r²SCAN+U run on Cs2AuCrCl6 (I4/mmm) finished: volume per atom = 28 A^3/atom
PBE run on CeYCSe (R3m) finished: maximum on-site magnetic moment = 0.44 μB, μ0M = 0.08 T, spin polarization ratio at the Fermi energy (absolute value) = 45 %, lowest energy among non-FM spin configurations, referenced to FM = 1 meV per magnetic atom
r2SCAN run on Nb2Ru3AlAs (R3m), no spin finished: ρ = 8.82 g cm⁻³, cohesion energy = 6.02 eV per atom
r2SCAN run on LaCo3Ge2 (P6/mmm) finished: ΔHf = -0.3 eV per atom
HSE06 run on MoB2O6 (Pmn21) finished: computed band gap Eg = 4.4 eV
HSE06 run on K2RhF6 (P-3m1) finished: computed band gap Eg = 2.2 eV
HSE06 run on Cs2Pt3S4 (P63/mmc) finished: computed band gap Eg = 2.7 eV
r2SCAN run on KB2F7 (P212121) finished: magnetic moment = 0.0 μB/atom
r²SCAN+rVV10 run on Fr2PdBr4 (Cmce) finished: magnetic moment = 0.0 μB/atom
r²SCAN+rVV10 run on Mn3NiN (P4/nmm) finished: ρ = 6.96 g cm⁻³, cohesion energy = 4.41 eV per atom, DOS at the Fermi level = 0.34 per eV per atom
PBE run on Hg (Pm-3n) finished: ρ = 10.53 g cm⁻³, decomposition energy (negative if stable) = 5 meV per atom, cohesion energy = 0.18 eV per atom; vs experimental value: Hg (solid, R-3m): density 14.19 g/cm³, cohesive energy 0.67 eV per atom (0 K)
r2SCAN run on AgRuF4 (P21/c) (remark: the magnetic order is undecided) finished: maximum on-site magnetic moment = 0.63 μB, μ0M = 0.14 T, lowest energy among non-FM spin configurations, referenced to FM = 0.1 meV per magnetic atom
r2SCAN run on VNi2Be3 (P6/mmm) finished: magnetic moment = 0.0 μB/atom
HSE06 run on CsInF4 (P4/mmm) finished: computed smallest direct band-gap energy Eg,dir = 7.16 eV, ρ = 4.44 g cm⁻³
PBE run on Pt2Sn3 (P63/mmc) finished: bulk modulus = 103 GPa
HSE06 run on ThSn2Se4 (I-42d) finished: computed band gap Eg = 1.4 eV
PBEsol, Reuss's bound at 300 K run on ReRu (Pmma) finished: PBEsol Reuss bulk modulus KR at 300 K = 363 GPa
r²SCAN+rVV10 run on ordered Cs0.5Na0.5Te (P63/mmc) finished: magnetic moment = 0.0 μB/atom
PBE run on Zr2MnCo4Al (I41/amd) finished: ΔHf = -0.3 eV per atom
r2SCAN run on GdNi2Ir3 (P6/mmm) finished: computed band gap Eg = 0.0 eV
r²SCAN+U run on Rb2FeAuF6 (Fm-3m) finished: ρ = 5.34 g cm⁻³, decomposition energy (negative if stable) = 141 meV per atom
PBE run on Ta3VO6 (P63/mcm) finished: magnetic moment = 0.2 μB/atom
r²SCAN+rVV10 run on Sb2S3 (C2/m) finished: magnetic moment = 0.0 μB/atom
r²SCAN+U run on KCr2F7 (Imma) finished: volume per atom = 15 A^3/atom